Task: estimate the LC-ωPBE-D3(BJ)/SMD//B3LYP-D4 result for H$_3$PO$_4$-mediated Si–O bond hydrolysis in SiF$_3$–OSi(OSiH$_3$)$_3$ (SiO$_2$ cluster model) in water (3 further explicit waters, etchant at 1 mol/L, an alternative to the lowest path found, associative path) (remark: this method missed its lab check; rough, as a constrained structure stands in for a saddle).
Answer: maximum Gibbs energy rise from the reactants or any minimum to a later transition state at 25 °C 45.8 kJ/mol

Task: estimate the HSE06 result for O_i near the a-HfO$_2$/a-InGaZn$_4$O$_7$ interface (1.6 Å into the amorphous HfO2 from interface 2, bonded to 1 O at charge +2, bonded to 1 Hf + 1 In + 2 Zn at charge -2) (remark: one site in one model; shallow levels aren't counted; the defect moves or rebonds away from this site; its depth differs with its charge).
Answer: equilibrium trap charge state with E$_F$ at E$_v$ of a-InGaZn$_4$O$_7$ 2 e and defect charge state with the Fermi level at the conduction band edge of amorphous InGaZn$_4$O$_7$ -2 e

Q: What does RPBE//r2SCAN+rVV10 give for the reaction Ta-O-H* + SiCl4 → Ta-O-SiCl3* + HCl (next cycle's ligand exchange; following O-H* + TaCl5 → O-TaCl4* + HCl and then O-TaCl4* + H2O → O-TaCl3(OH)* + HCl and then O-TaCl3(OH)* + H2O → O-TaCl2(OH)2* + HCl and then O-TaCl2(OH)2* + H2O → O-TaCl(OH)3* + HCl and then O-TaCl(OH)3* + H2O → O-Ta(OH)4* + HCl; the grafted Ta is bonded to one O and one OH of the surface) on α-cristobalite SiO$_2$(101) at a hydroxyl coverage of 4.9 nm⁻² (one OH per silanol Si) (1.63 nm² cell) (remark: not checked against measurements)?
A: The adsorption energy E$_{ads}$ of the reactant (negative = exothermic) is 0.64 eV, the energy of reaction ΔE$_r$ (reactants and products both separated) is 0.24 eV, the energy of reaction ΔE$_r$ at the most favourable site studied (reactants and products both separated) is -0.02 eV, the E(adsorbed products before desorption) − E(separated reactants) is 0.35 eV and the gaseous product desorption energy is -0.11 eV.

Q: What does rev-vdW-DF2 give for Al(N(CH3)2)Cl adsorbed on Al-terminated D023-ZrAl3(110) (remark: this method missed its lab check)?
A: The formation energy relative to Al(s), CH$_4$(g), NH$_3$(g), HCl(g) and H$_2$(g) is -1.39 eV.

Q: What does r²SCAN give for an In atom (bonded to 6 O; 3.01 Å from the defect) at interstitial H (charge -1; as H on metal; nearest metals In at 1.9 Å, In at 1.9 Å, In at 2.3 Å, In at 3.0 Å and Zn at 3.6 Å) in a-In-Zn-O (cation ratio In:Zn = 5:1) (remark: such values missed their lab check, which had only other elements; a learned potential made the glass; usually not the lowest form at this charge)?
A: The C_Q (e²qQ/h) of ¹¹⁵In is -154 MHz and the asymmetry η$_Q$ of the quadrupole coupling tensor is 0.42.

Task: estimate the HISS result for Pd on Ga's site in CuAu-I ordered InGaAs2 [P-4m2] (net spin 0 μB at charge +1 and 1 μB at charge 0) (remark: from an extrapolated curve; such barriers missed their lab check, and real ones can be far lower).
Answer: electron capture barrier E$_b$ (classical, CCD, initial charge state q = +1) 1.55 eV

Q: What does r2SCAN+rVV10 give for the reaction La-O + H2 → La-H + H-O of one molecule with one La-O bond in amorphous phase of La$_2$Si$_2$O$_7$ (at one 2.64 Å bond picked as typical, with the attacked La bonded to 8 O, and the leaving O to 1 Si and 3 La at angles of 94°, 98° and 113° to the bond) (remark: this method missed its lab check on reaction energies; a learned potential made the glass; other bonds change too; the search is unsure in glasses with a metal; the attacked bond doesn't fully break)?
A: The overall reaction energy from the free gas molecule and guest-free glass to the product (negative if downhill) is 1.42 eV.

Q: What does PBE0-D3(BJ)/SMD//B3LYP-D4 with no outer waters give for aqueous [WO$_3$(OH)]⁻ + C$_6$H$_6$O$_3$ ⇌ [WO$_2$(C$_6$H$_5$O$_3$)(OH)$_2$]⁻ (ligand, in any protonation state: maltolate) (remark: not checked against measurements, and ωB97M-V/SMD's mean absolute error on binding constants is 9.3 log units)?
A: The decimal logarithm of the equilibrium constant K at 25 °C is 1.8.